| compound | space group | system | functional | remark | result |
|---|---|---|---|---|---|
| bare Ru(0001) | - | reaction Hf(NEtMe)4 → Hf(NEtMe)3* + NEtMe* (Hf(NEtMe)4 = tetrakis(ethylmethylamido)hafnium), 1.01 nm² cell | rev-vdW-DF2//r²SCAN+rVV10 | r2SCAN+rVV10 missed its lab check on barriers; crowded by its periodic images | reaction barrier from the adsorbed state 0.78 eV; ETS relative to the separated reactants -2.32 eV |
| polar orthorhombic (Pca21) Hf0.5Zr0.5O2 with Ce on 6.25% of the cation sites | - | (001) film at -1% biaxial strain, one quasi-random Hf15Zr15Ce2O64 cell, uniform polarization reversal with the polar and spacer layers swapping roles | DFT (LDA) | not checked against measurements | barrier height for polarization switching 42.6 meV per formula unit; energy of the switched state referenced to the as-built state, dopants staying on the same sites -0.4 meV per formula unit; Ps = ΔP/2 along the c axis 56.0 μC cm⁻² |
| clean AlN(10-10) surface after uptake of 4.3 Cl atoms/nm² | - | 0.93 nm² cell | r²SCAN+rVV10 | a rebuilt layer, which a real surface needn't reach; from a provisional projection | mean Cl-Al ICOHP for added chlorine bonded to 1 Al -7.45 eV; ⟨ICOBI⟩(Cl–Al), added Cl, CN_Al = 1 0.87 |
| amorphous In-Ga oxide (In:Ga = 3:1) | - | O atom (bonded to 2 In and 1 Ga; 3.90 Å from the defect) at an O vacancy holding two H (charge +2; as one H on metal and a hydroxyl; the missing O was bonded to 1 In and 2 Ga; nearest metals In at 1.8 Å, Ga at 1.8 Å, Ga at 2.7 Å, Ga at 2.9 Å and Ga at 3.5 Å) | LAK on r²SCAN geometries | such values missed their lab check; a learned potential made the glass | ¹⁷O quadrupole coupling constant (C_Q) 3.62 MHz |
| GaN (wurtzite), Y content 16.7% of cation sites | - | (0001) film at -1% biaxial strain, one quasi-random Ga40Y8N48 cell, uniform polarization reversal through the layered hexagonal structure | DFT-PBEsol | the same calculation in r2SCAN+rVV10 missed its lab check; real films switch at far lower fields | intrinsic coercive field from the maximum slope of the switching path, forward 37.7 MV/cm; intrinsic Ec from the steepest slope of the path (backward) 37.7 MV/cm |
| L12 NbZn3 | - | r2SCAN structure | PBEsol + Boltzmann transport with a constant mean free path | not checked against measurements | relative resistivity change in a transverse magnetic field (orbital effect, averaged over three axes, B times mean free path of 100 T nm) 0.58 %; relative resistivity change in a transverse magnetic field (orbital effect, averaged over three axes, B times mean free path of 1000 T nm) 21 %; ordinary (orbital) longitudinal magnetoresistance averaged over three axes at a field–mean-free-path product of 100 T nm 0.19 %; ordinary (orbital) longitudinal magnetoresistance averaged over three axes at a field–mean-free-path product of 1000 T nm 4.7 % |
| 2×1-reconstructed Si(100) with both atoms of each dimer terminated by one H apiece | - | reaction Si-H* + SiH3(NSi2H6) → Si-NSi2H6* + SiH4, 1.18 nm² cell, gas at 10 Pa | transition-state theory on rev-vdW-DF2//r²SCAN+rVV10 | this method missed its lab check on sticking probabilities; the saddle covers only part of the step; with estimated vibrations | decadic logarithm of the rate coefficient in s⁻¹ for reaction out of the adsorbed state at 250 °C -4.3 |
| Mo(HBr)(NH2)_ads → Mo(NH2)_ads + HBr_ads on Mo2N(001) (β phase, Mo/N surface termination) | - | - | harmonic transition-state theory on rev-vdW-DF2 | this method missed its lab check on barriers | base-10 logarithm of the forward reaction rate constant in s⁻¹ at 200 °C 8.0; base-10 logarithm of the forward reaction rate constant in s⁻¹ at 300 °C 8.9; base-10 logarithm of the forward reaction rate constant in s⁻¹ at 400 °C 9.5; log10 kb (s⁻¹ per site, unit coverages) at 300 °C 9.9 |
| wz-AlN:Li,P with 16.7% Li and 16.7% P as percentages of all cation sites | - | stress-free, one quasi-random Al32Li8P8N48 cell | DFT (LDA) | the same calculation in r2SCAN+rVV10 missed its lab check; the gap is narrow, which makes responses unsure | high-frequency relative permittivity ε∞ perpendicular to c 4.90; optical dielectric constant along the c-axis 5.14 |
| reaction of adsorbed H2 with adsorbed O to give adsorbed OH and adsorbed H on Mo(110) pre-covered with 8.0 O atoms per nm² | - | 1.12 nm² cell | r²SCAN+rVV10//rev-vdW-DF2 | not checked against measurements | ΔEr (each adsorbed species calculated separately) -0.34 eV |
| dissociative electron attachment to gas-phase BH2(OH) yielding H⁻ and BH(OH) | - | - | PBE0-D3(BJ)//ωB97X-D3(BJ) | not checked against measurements | thermochemical threshold Eth(0 K) 3.66 eV |
| the gas-phase ion-pair formation e⁻ + CHClBr → CHBr⁺ + Cl⁻ + e⁻ | - | - | r²SCAN-D4//ωB97X-D3(BJ) | not checked against measurements | thermochemical threshold Eth(0 K) 9.16 eV |
| alpha-Al2O3 | R-3c | La on Al's site, charge +1, spin 1/2, about C1 symmetry, nucleus: O with 4 Al at 1.86 to 1.98 Å, 2.59 Å from the atom with the most spin | hybrid DFT (HSE06) | - | a_iso(¹⁷O) -3.03 MHz; ¹⁷O anisotropic hfi parameter (A∥ − a)/2 -4.41 MHz; CQ(¹⁷O) 2.20 MHz; ηQ 0.54; net spin within the atom's Voronoi cell 0.023 electrons; atomic s spin population ρs (PAW sphere) 0.001 electrons |
| interstitial H in amorphous In-Ga-Zn oxide (In:Ga:Zn = 1:1:4) | - | 24 sampled sites that can trap electrons, Fermi level at the conduction band minimum | DFT (r2SCAN) | a learned potential made the glass | proportion of sites with equilibrium charge state +1 100 % |
| wurtzite AlN with Mg on 4.17% of the cation sites and Ta on 2.08% of the cation sites | - | stress-free, one quasi-random Al45Mg2TaN48 cell | hybrid DFT (HSE06) | the same calculation in r2SCAN+rVV10 missed its lab check | high-frequency relative permittivity ε∞ perpendicular to c 4.21; optical dielectric constant along the c-axis 4.42 |
| anatase TiO2 | I41/amd | Fe on Ti's site, charge -1, spin 5/2, about D2d symmetry, nucleus: O with 2 Ti at 1.90 to 1.91 Å and 1 Fe at 2.04 Å, 2.04 Å from the atom with the most spin, mean of 2 alike | DD-PBE0 on HSE06 geometries | - | a_iso(¹⁷O) -10.4 MHz; ¹⁷O anisotropic hfi parameter (A∥ − a)/2 -2.61 MHz; CQ(¹⁷O) 1.37 MHz; net spin within the atom's Voronoi cell 0.117 electrons |
| RuCp2 adsorbed on Al-terminated RuAl(100) precovered with 5.0 C2H5 per nm² | - | 1.61 nm² cell | rev-vdW-DF2 | - | q_ads (Bader) 0.01 e; work function shift upon adsorption -0.08 eV; highest harmonic vibrational frequency of the adsorbate 3154 cm⁻¹ |
| one Co atom on free-standing monolayer 1H-MoTe2 with O in place of one Te of the upper face | - | at its deepest site | r²SCAN+rVV10 | - | z − z_mid, with z_mid the mid-plane of the sheet 1.06 Å; atoms-in-molecules (AIM) charge on Co 0.25 e; Hirshfeld spin moment of Co 1.15 μ_B; net spin magnetization 1 μ_B; minimum Co–O separation 1.81 Å; minimum Co–Mo separation 2.21 Å |
| clean (0001) surface of β-Si3N4 | - | surface Si atom (bonded to 3 N, and to O of the adsorbate; 0.2 Å below the adsorbate-free surface's top heavy atom) beside intact adsorbed O2, coverage 0.67 per nm² | r²SCAN on r²SCAN+rVV10 geometries | the surface is metastable, as it has a lower form; at best metastable, as a reacted form is lower | ground-state Bader charge of Si 3.08 e; final-state Bader charge of Si, including the core-hole charge 3.04 e |
| baddeleyite-type HfO2 | - | Ir_Hf defect, net spin 1 μB at charge -4 and 0 μB at charge -5, in a metastable form at charge -4 | DFT (r2SCAN) | it has rearranged away from the named sites; one charge is never the lowest (negative U); the host also self-traps holes; such values missed their lab check | FWHM at 0 K of the luminescence from hole capture by a centre of charge -5 0.43 eV |
| monoclinic O2Zr | No. 14 | Va_O-Va_Zr, charge -3, spin 1/2, on the O site with 3 Zr at a mean 2.09 Å, about C1 symmetry, nucleus: Zr with 6 O at 2.05 to 2.27 Å, 3.43 Å from the atom with the most spin | hybrid DFT (HSE06) | not checked against measurements | quadrupolar coupling constant of ⁹¹Zr -49.6 MHz; ηQ 0.66 |
| amorphous SiO2 surface bearing 4.1 OH groups per nm² | - | reaction [C2H5O]* + MoCl5 → Cl* + [C2H5O]MoCl4 at a full inhibitor layer of ethanol (bound by EtOH + OH* → C2H5O* + H2O; 3.4 per nm²), less one molecule per cell,, 1.45 nm² cell, gas at 10 Pa | transition-state theory on optB88-vdW//r²SCAN+rVV10 | not checked against measurements; one patch of a glass that a learned potential made; the slab has a lower form; with estimated vibrations | decadic logarithm of the rate coefficient in s⁻¹ for reaction out of the adsorbed state at 400 °C 2.3 |
| dissociation of adsorbed HF into F* and H* on Ir(111) at a F precoverage of 7.8 nm⁻² | - | 1.03 nm² cell | harmonic transition-state theory on rev-vdW-DF2 | this method missed its lab check on clean surfaces' barriers; only an estimate, as no saddle converged; may be too fast, as any rise to the separated fragments isn't counted; a reactant or product has no intact minimum | log10 kb (s⁻¹ per site, unit coverages) at 300 °C 8.3 |
| polar orthorhombic (Pca21) HfO2 with Sm on 6.25% of the cation sites and compensating vacancies on 1.56% of the O sites | - | stress-free, one quasi-random Hf30Sm2O63 cell, uniform polarization reversal with oxygen crossing the cation planes, through Pbcm | HSE06 on r²SCAN+rVV10 geometries | not checked against measurements | barrier height for polarization switching 184.9 meV per formula unit |